1. monoclinic Cu$_{2}$ZnGa$_{2}$Se$_{5}$ [Cm]: MACE-MPA-0 (machine-learned potential) volume 22.9 Å3/atom
2. orthorhombic TiWTaC$_{3}$ [Imm2]: SevenNet-l3i5 (machine-learned potential) volume 10.7 Å3/atom
3. orthorhombic GaAl$_{3}$PAs$_{3}$ [Pmm2]: HISS volume 22.0 Å3/atom
4. tetragonal Al$_{3}$BN$_{2}$P$_{2}$ [P$\bar{4}$m2]: LDA volume 12.5 Å3/atom